First-principles data

AlCr8 (space group C2/m), on the lattice of V8Al by DFT (r2SCAN) → average nearest-neighbor distance 2.493 Å, average Cr-site bond length (14 nearest neighbors) 2.767 Å
AgK2Cs3Sb2 (space group R-3m), -3.6% biaxial strain in the (10-10) plane, other dimensions held by hybrid DFT (HSE06) → average nearest-neighbor distance 3.267 Å, shortest Cs–neighbor distance in the first coordination shell 3.651 Å, longest center-to-vertex distance in the Cs coordination polyhedron 4.401 Å
Al2PtHf6 (space group P-62m), +1.6% uniaxial strain along [1-100], other dimensions held by DFT (r2SCAN) → average nearest-neighbor distance 2.835 Å, shortest Al–neighbor distance in the first coordination shell 2.941 Å, longest center-to-vertex distance in the Al coordination polyhedron 2.971 Å
TiNbCu4Al2 (space group P4/mmm), +2% biaxial strain in the (001) plane, other dimensions held by DFT (r2SCAN) → average nearest-neighbor distance 2.610 Å, shortest Ti–neighbor distance in the first coordination shell 2.742 Å, longest center-to-vertex distance in the Ti coordination polyhedron 2.899 Å
Pd2Al (space group P63/mmc), on the lattice of Pd2Pb by DFT (r2SCAN) → average nearest-neighbor distance 2.752 Å, average Al-site bond length (11 nearest neighbors) 2.920 Å
SnCdSeTe, ultrathin sheet, -1% biaxial strain in its plane by DFT (r2SCAN) → average nearest-neighbor distance 2.761 Å, thickness t measured between outermost atomic centres 5.169 Å, shortest Te–neighbor distance in the first coordination shell 2.707 Å, longest center-to-vertex distance in the Te coordination polyhedron 2.707 Å
AuAg3Ti3 (space group Cmmm), -2.4% biaxial strain in the (010) plane, other dimensions held by DFT-PBEsol → average nearest-neighbor distance 2.701 Å, shortest Au–neighbor distance in the first coordination shell 2.688 Å, longest center-to-vertex distance in the Au coordination polyhedron 3.235 Å
RhBaSi (space group P213), -3% biaxial strain in the (110) plane, other dimensions held by DFT (r2SCAN) → average nearest-neighbor distance 2.540 Å, shortest Si–neighbor distance in the first coordination shell 2.324 Å, longest center-to-vertex distance in the Si coordination polyhedron 2.345 Å